Simulation summary

monoclinic O$_{2}$Zr, lanthanum-fluorine pair ($\mathrm{La_{Zr}}$–$\mathrm{F_{i}}$)
functional: r²SCAN
remark: F_i can rearrange into a lower defect
binding energy (positive if they attract) (La_Zr(-1) + F_i(-1) → La_Zr–F_i(-2)): 0.51 eV

diamond cubic Si in Fd-3m, Sn on Si's site next to Zn on Si's site
functional: r²SCAN
binding energy (positive if they attract) (Sn_Si(0) + Zn_Si(0) → Sn_Si–Zn_Si(0)): 0.36 eV
binding energy (positive if they attract) (Sn_Si(0) + Zn_Si(-1) → Sn_Si–Zn_Si(-1)): 0.28 eV
binding energy (positive if they attract) (Sn_Si(0) + Zn_Si(-2) → Sn_Si–Zn_Si(-2)): 0.01 eV